* tetragonal GdNiBC (P4/nmm, no. 129): DFT-r2SCAN maximum atomic magnetic moment μ_max 6.92 μ_B, saturation magnetisation μ_0M_s 1.67 T, magnitude of the spin polarisation of the Fermi-level density of states 30 %, min(E_non-FM) − E_FM 0.0 meV per magnetic atom